Calculated properties

| compound | symmetry | system | functional | remark | result | observed |
|---|---|---|---|---|---|---|
| PbSb2F12 | P-1 | - | r2SCAN+rVV10 | - | mass density 5.68 g cm⁻³; energy relative to competing phases -22 meV/atom; E_coh 3.85 eV/atom | - |
| Si: the Si(001) surface with 1 As, 2 Cl and 2 H added, structure 28cb8e | - | - | Our DFT code (PBEsol) | - | E − E_start -4.38 eV | - |
| NpO3 | I4/mcm | - | r²SCAN | - | weighted surface energy of the Wulff shape 0.43 J/m2; area fraction of the dominant facet family in the Wulff shape 67 %; degree of flatness of the equilibrium particle shape 1; particle elongation (Gibbs–Wulff construction) 1; sphericity (Wulff construction) 0.81; energy of formation for a particle 5 nanometres in size -2.899 eV/atom | - |
| Ti2W4Al2C5 | P-6m2 | - | GGA-PBEsol | - | magnetic moment 0.00 μB/atom | - |
| Ce2AsN2 | I4/mmm | (103) facet | r²SCAN | - | surface energy σ 0.35 J/m2 | - |
| CuPt6S14 | P-1 | (100) facet | r²SCAN | - | surface energy σ 0.04 J/m2 | - |
| GaP doped with cadmium to a concentration of 4×10¹⁴ cm⁻³ at a strain of +0.32% | - | - | VASP (PBEsol) | the next with an even envelope | next-level splitting 16.3 meV | - |
| AcPo | Fm-3m | - | GGA-PBE | - | mass density 8.96 g cm⁻³; E_coh 4.21 eV/atom; DOS at E_F 0.73 per eV per atom | - |
| NaSiBO4 | P63 | - | r²SCAN | - | mass density 2.93 g cm⁻³; energy relative to competing phases 23 meV/atom; E_coh 6.03 eV/atom | - |
| nickel disilicide | Pnnm | (110) facet, without spin polarization | r²SCAN | - | vacuum work function 4.71 eV | NiSi2 (Fm-3m): work function = 5.03 eV |
| K3LuSi2O7 | P63/mmc | - | HSE | - | computed E_g 5.21 eV | - |
| Ba4Cu2S3 | P-3m1 | - | GGA-PBE | - | magnetic moment 0.00 μB/atom | - |